Computed values

non-crystalline Si3N4 with 4.3 surface NH2 and 4.3 surface NH per square nanometer, reaction Mo(CO)6 → MoC6O6(NH2)* (in which the surface's Si-N bond parts, with what it took from the surface in brackets) at a full inhibitor layer of pivalic acid (bound by tBuCOOH + NH2* → C5H9O2* + NH3; 3.4 per nm²), 1.16 nm² cell, gas at 10 Pa
functional: transition-state theory on HSE06-D3(BJ)//r²SCAN+rVV10
remark: not checked against measurements; from a constrained structure, not a true saddle; its edge-sharing tetrahedra may be unusually reactive; one patch of a glass that a learned potential made; the slab has a lower form; with estimated vibrations
log10 of the rate constant of the reaction from the adsorbed state in s⁻¹ (250 °C): -37.9

process SiHFCl(g) + e⁻ → SiHF(g) + Cl⁺(g) + 2e⁻
functional: B2GP-PLYP-D3(BJ)//ωB97X-D3(BJ)
remark: not checked against measurements
thermochemical threshold energy at 0 K: 16.29 eV

the reaction NH2* + O* → NH* + OH* on Ni/Si-terminated NiSi(010) (axes b < a < c)
functional: optB88-vdW//rev-vdW-DF2
remark: not checked against measurements
reaction energy (each species adsorbed separately): 0.23 eV

S in place of an interfacial Sc atom in the Al3Sc(111)/Ti(0001) coincidence cell, one solute atom per 0.87 nm², matched at 1:4 surface cells, rotated by 0°, Ti strained by -1.6% and -1.6%
functional: RPBE
remark: not checked against measurements; an idealized interface, with no sites tried inside the Ti
segregation energy from a substitutional site in bulk Al3Sc (negative if bound) (most stable site): -2.31 eV

AlNi in Pm-3m, Zr-for-Ni substitution
functional: DFT-r2SCAN
Bader charge of Zr: 0.87 e
magnetic moment of Zr: 0.0 μB
relaxation volume: 17.3 Å³
shortest Zr-Al distance: 2.68 Å
shortest Zr-Ni distance: 2.82 Å

perovskite SrTiO3 with 1 Zn for Sr in 4 formula units, stress-free, space group Pm, pseudocubic axes a ≤ b ≤ c
functional: DFT (LDA)
remark: not checked against measurements; omits the quantum motion that keeps real SrTiO3 non-polar; includes local shifts around the defects
mean polar displacement of Ti along a: 0.063 Å
mean polar displacement of Ti along b: 0.000 Å
mean polar displacement of Ti along c: 0.178 Å

gaseous MgCl(OiPr)⁺, doublet, cation of: chloro(isopropoxo)magnesium
functional: ωB97X-D3(BJ)
zero-point energy: 2.634 eV

HfO4Zr in Pc, N interstitial, polar orthorhombic phase, Hf and Zr in alternate (001) planes, charge -1, on the O site with 2 Zr at 2.04 to 2.16 Å and 1 Hf at 2.13 Å
functional: DFT-r2SCAN
remark: such values missed their lab check, which had only other elements; the frozen core may make Hf's shifts 10 to 20% too large
initial-state Hf 4f binding-energy shift from the perfect crystal (one atom 2.4 Å from the defect's centre): -0.31 eV
initial-state Hf 4f binding-energy shift from the perfect crystal (one atom 3.0 Å from the defect's centre): 0.04 eV
initial-state Hf 4f binding-energy shift from the perfect crystal (one atom 4.9 Å from the defect's centre): -0.25 eV

alpha-quartz O2Si, vanadium-for-Si substitution, charge -1, spin 1, about C2 symmetry, nucleus: O with 2 Si at 1.60 to 1.63 Å, 3.56 Å from the atom with the most spin, mean of 4 alike
functional: DD-PBE0 on HSE06 geometries
isotropic ¹⁷O hyperfine coupling a: -0.23 MHz
axial ¹⁷O hyperfine coupling b (A∥ = a + 2b): -0.23 MHz
quadrupole coupling eQVzz/h of ¹⁷O: -5.50 MHz
net spin on the atom (in its Voronoi cell): 0.000 electrons

AsGeSe in Pnna, B interstitial
functional: DD-RSH-CAM
remark: the guest may have taken a host atom's site
distance from the B atom to its nearest neighbour, Se (charge +1): 2.05 Å

gaseous PH2(SiH3), name: (silyl)phosphine
functional: ωB97X-D3(BJ)
Hirshfeld charge on the P atom: -0.04 e
Hirshfeld charge on each lone H on the central P: 0.01 e
Hirshfeld charge on the silyl ligand: 0.03 e

otherwise H-covered Ge(001)-2×1, reaction GeH4(g) → GeH3* + H* (dissociative adsorption) at the two atoms of one dimer (bare Ge and bare Ge), 2.56 nm² cell
functional: r²SCAN+rVV10
length of the new Ge-Ge bond in the product: 2.42 Å
length of the new H-Ge bond in the product: 1.54 Å

Ag (single atom) / free-standing pristine 1L 1H-MoS2
functional: r²SCAN+rVV10
remark: this method missed its lab check
binding energy (at its deepest site, against the free atom, positive if bound): 0.87 eV
energy relative to the free atom (at the transition state for passing through): 5.48 eV
energy relative to bulk Ag (at its deepest site): 2.30 eV
energy relative to bulk Ag (at the transition state for passing through): 8.64 eV

gas-phase dissociative ionization e⁻ + PhCHO → C7H5O (SMILES O=[C]c1ccccc1) + H⁺ + 2 e⁻, parent molecule: benzaldehyde
functional: B2GP-PLYP-D3(BJ)//ωB97X-D3(BJ)
remark: this method's mean absolute error is over its lab check's limit
thermochemical threshold energy at 0 K: 17.33 eV

Si in Fd-3m, in compression along [100], other stresses relaxed
functional: DFT-r2SCAN
true compressive stress (at 12% compressive strain): 11.9 GPa
true compressive stress (at 14% compressive strain): 12.6 GPa
true compressive stress (at 16% compressive strain): 13.2 GPa
true compressive stress (at 18% compressive strain): 13.4 GPa
true compressive stress (at 20% compressive strain): 13.5 GPa
true compressive stress (at 22% compressive strain): 13.5 GPa

threefold-coordinated Si with two C and one N neighbours and an unpaired dangling bond, near the nitrided SiO2/4H-SiC(11-20) interface, 0.6 Å into the 4H-SiC from interface 1, total charge 0, reaction: Si• + HCl → Si-Cl + H
functional: r²SCAN+rVV10
remark: one path at one site in one model; not checked against measurements
energy of the transition state relative to the neutral dangling bond alone and HCl in the gas: 0.46 eV
reaction energy from separated reactants to separated products: -0.19 eV

gas-phase protolysis Ir(EtCp)(chd) + N2H4 → Ir(NH2NH)(chd) + EtCpH, EtCpH: 1-ethylcyclopentadiene, chd: 1,3-cyclohexadiene
functional: ωB97X-D3(BJ)
Ir-N distance (new bond in the first product): 1.98 Å
Ir-N Mayer bond order (new bond in the first product): 1.31
Hirshfeld charge on the Ir in the first product: 0.10 e
H-C distance (new bond in the second product): 1.11 Å
H-C Mayer bond order (new bond in the second product): 0.92

amorphous InGaZnO4 generated with a cooling rate of 3 K/ps, In atom (neighbours O at 2.07, 2.10, 2.11, 2.14 and 2.23 Å; nearest metal Ga at 2.93 Å; 2.28 Å from the defect) at an O vacancy (charge +1; the missing O was bonded to 3 In; nearest metals In at 2.1 Å, In at 2.2 Å, In at 2.3 Å, Zn at 2.9 Å and Ga at 3.4 Å)
functional: HSE06 on r²SCAN geometries
remark: not checked against measurements; a learned potential made the glass; this method's Ga and In couplings were 30 to 70% too small in two measured radicals; the isotropic part lacks core polarization; this form is never the stable one in HSE06
isotropic ¹¹⁵In hyperfine coupling: 214 MHz
principal ¹¹⁵In hyperfine value (smallest in size): 201 MHz
principal ¹¹⁵In hyperfine value (middle in size): 202 MHz
principal ¹¹⁵In hyperfine value (largest in size): 239 MHz

am-In2O3, O atom (neighbours In at 2.08 Å (which has 5 O), In at 2.21 Å (6 O), In at 2.27 Å (4 O), In at 2.35 Å (6 O); 3.32 Å from the defect) at an O vacancy (charge +1; the missing O was bonded to 3 In; nearest metals In at 2.0 Å, In at 2.1 Å, In at 2.5 Å, In at 3.4 Å and In at 3.7 Å)
functional: LAK on r²SCAN geometries
remark: a learned potential made the glass; this form is never the stable one in HSE06
net s spin on the atom (in its PAW sphere): 0.004 electrons
net p spin on the atom (in its PAW sphere): 0.064 electrons

I2 adsorbed on Si-terminated TaSi2(10-12)
functional: r²SCAN+rVV10//rev-vdW-DF2
remark: the same calculation in rev-vdW-DF2 missed its lab check
adsorption energy (negative if bound): -0.73 eV
formation energy (against HI(g) and H2(g)): -0.63 eV

the reaction Al(CH3)3* + Ti(CH3)Cl3* → Al(CH3)3Cl* + Ti(CH3)Cl2* on Al-terminated γ-TiAl(110)
functional: harmonic transition-state theory on r²SCAN+rVV10//rev-vdW-DF2
remark: the same calculation in rev-vdW-DF2 missed its lab check on barriers; the energy of spin polarization is rev-vdW-DF2's; close to its periodic image, so may depend on the cell's size; only an estimate, as no saddle converged; the slab's lower magnetic state isn't used; further bonds break past the saddle
log10 of the backward rate constant in s⁻¹ (300 °C, per site at unit coverages): 7.0

the reaction Rh(CH2CHCH2)(CO)2* → Rh(CO)2* + CH2CHCH2* on Si-terminated MnP-type RhSi(011) (axes b < a < c)
functional: RPBE//rev-vdW-DF2
remark: this method puts whole depositions too far uphill
reaction energy (each species adsorbed separately): -0.83 eV

SiF* on Ir(111), 1.03 nm² cell
functional: optB88-vdW//rev-vdW-DF2
remark: the surface itself rearranges; at best metastable in rev-vdW-DF2; a forced packing, past saturation
mean formation energy per adsorbate (15.5 per nm², against HF(g), SiH4(g) and H2(g)): -1.62 eV

the aqueous cleavage of the Si-N bond of Si(OH)3-NHSiH3 (a cluster model of silicon nitride) by water (helped by ethylenediamine), 3 further explicit waters, etchant at 1 mol/L, associative path
functional: PBE0-D3(BJ)/SMD//B3LYP-D4
remark: this method missed its lab check; the change with temperature is unreliable; ωB97M-V's Si-N barriers are far below those from measured etch rates
log10 of the Eyring rate per bond in s⁻¹ (80 °C, 1 mol/L of etchant): 2.3